Formula & Space group & expt. & Method & Calculated energy band gap [eV] \\
\hline
Sr2Mn12As7 & P-6 & - & HSE & 0.00 \\
SrAg2Te2 & Pnma & - & HSE & 1.44 \\
LiGdSeS & R3m & - & HSE & 2.62 \\
C3H15Mo3N3S4 & P-1 & - & HSE & 1.14 \\
orthorhombic Zn3BeO4 & Pmn2_1 & - & HSE & 3.49 \\
monoclinic Na3Sr2NbSe6 & C2/m & - & HSE & 1.42 \\
ilmenite-type magnesium metasilicate & - & MgSiO3 (enstatite, Pbca): band gap = 8.8 eV (300 K, normal-incidence specular reflectance) & HSE & 8.14 \\
trigonal Ba2TeI2 & P-3m1 & - & HSE & 3.32 \\